First-principles data

formula  space group  case  method  remark  result
low-density amorphous InGaZnO₄ (5.24 g/cm³)  -  Zn atom (bonded to 4 O; to 3 O without the defect; 2.45 Å from the defect) at interstitial H (charge -1; as a hydroxyl; nearest metals Zn at 2.5 Å, In at 2.5 Å, In at 2.6 Å, Zn at 2.6 Å and In at 3.6 Å)  r2SCAN meta-GGA  such values missed their lab check; a learned potential made the glass; metals trap two of the electrons, and in HSE06 such forms are almost never as stable as charge +1; includes a lasting rearrangement of the glass  ⁶⁷Zn quadrupolar coupling constant C_Q -12.4 MHz; asymmetry parameter η of the electric field gradient tensor 0.57
the reaction MoCl4* → MoCl3* + Cl* on Mo(110) precovered with 8.0 Cl per nm²  -  1.12 nm² cell  harmonic transition-state theory on rev-vdW-DF2  this method missed its lab check on clean surfaces' barriers; the barrier may be far too high, as the path may not begin at the reactant's lowest pose; any barrier to entering the layer is left out; may be too fast, as any rise to the separated fragments isn't counted  log10 of the probability of reaction per impinging gas molecule at 300 °C, provided the layer does not block it -4.5
(101)-oriented α-cristobalite SiO₂ with surface Si–H species at an areal density of 4.9 nm⁻²  -  reaction Si-H* + HfCl4 → Si-Cl* + HfHCl3, 1.63 nm² slab cell, gas phase at 10 Pa  transition-state theory on HSE06-D3(BJ)//r2SCAN+rVV10  r2SCAN+rVV10 missed its lab check on sticking probabilities  activation energy for reaction out of the adsorbed state from the Arrhenius equation at 250 °C 1.03 eV; log10 k_fwd (k_fwd in s⁻¹, adsorbed reactant) at 250 °C 1.8; base-10 logarithm of the reverse rate coefficient in s⁻¹ at 250 °C 10.9; log10 of the fraction of impinging molecules that react at 250 °C -10.2
2H-MoS2  P63/mmc  interstitial Fe  DD-RSH-CAM  -  minimum Fe–S interatomic distance in charge state +2 2.46 Å; minimum Fe–S interatomic distance in charge state -1 2.22 Å
SiF₃(ads) → SiF₂(ads) + F(ads) on Si-terminated NbSi₂(10-12)  -  -  harmonic transition-state theory on RPBE//rev-vdW-DF2  -  lg(k_fwd/s⁻¹) at 200 °C 9.4; lg(k_fwd/s⁻¹) at 300 °C 10.1; lg(k_fwd/s⁻¹) at 400 °C 10.6; lg(k_rev/s⁻¹) at 300 °C, site-normalised, unit coverages 13.1
Si(110)-H surface (one H on each top Si atom) at an adsorbed HCl coverage of 4.8 per nm²  -  reaction HCl(g) → HCl(surface, split or whole), lateral cell area of 1.25 nm²  r2SCAN+rVV10  this method missed its lab check on metals; a rebuilt layer, which a real surface needn't reach  average reaction energy from zero to this coverage -0.71 eV; mean ΔE_rxn from 3.2 nm⁻² up to this coverage -0.86 eV
gas-phase reaction Hf(MeCp)2Me(OMe) + NH3 → Hf(MeCp)2(NH2)(OMe) + CH4  -  -  CCSD(T)//PBE0-D3(BJ)  not checked against measurements  ΔrH(298 K) -92.0 kJ/mol
single Ir adatom at an A-type step on Ir(111) with 50% Ag in the edge row, at every other site  -  -  transition-state theory on PBEsol with r2SCAN+rVV10's prefactor  the same calculation in r2SCAN+rVV10 missed its lab check on barriers; the adatom is metastable, as it's lower once it enters or rearranges the surface; the added element's arrangement is assumed  on-terrace surface-diffusion hopping rate per path at 25 °C 63 s⁻¹; on-terrace surface-diffusion hopping rate per path at 100 °C 8900 s⁻¹; on-terrace surface-diffusion hopping rate per path at 250 °C 2.5e+06 s⁻¹; on-terrace surface-diffusion hopping rate per path at 400 °C 5.8e+07 s⁻¹